First-principles data

Crystal	Symmetry	Functional	Result
rhombohedral Rh5Pb	R32	r2SCAN	elastic tensor component C33 344.8 GPa; elastic tensor component C44 37.37 GPa; Hill-averaged Poisson ratio 0.384; isotropic aggregate VP 4.742 km s⁻¹; polycrystalline shear wave velocity 2.057 km s⁻¹; θD from elastic constants 279.6 K
tetragonal CdMg3O4	P-4m2	PBEsol	elastic tensor component C33 133.4 GPa; elastic tensor component C44 55.09 GPa; Hill-averaged Poisson ratio 0.363; isotropic aggregate VP 6.344 km s⁻¹; polycrystalline shear wave velocity 2.939 km s⁻¹; θD from elastic constants 420.3 K
tetragonal Co2ZrGe2	I4/mmm	HSE06	elastic tensor component C33 318.4 GPa; elastic tensor component C44 103.7 GPa; Hill-averaged Poisson ratio 0.263; isotropic aggregate VP 6.215 km s⁻¹; polycrystalline shear wave velocity 3.524 km s⁻¹; θD from elastic constants 481.7 K
YBi3Se4F4	P3m1	rVV10	elastic tensor component C33 17.78 GPa; elastic tensor component C44 14.22 GPa; Γ-point frequency of the computational cell's topmost phonon branch 373.9 cm^-1; enthalpy of mixing ΔH_mix from the P3m1 end members BiSeF and YSeF -18.64 meV/atom; Hill-averaged Poisson ratio 0.276; isotropic aggregate VP 2.700 km s⁻¹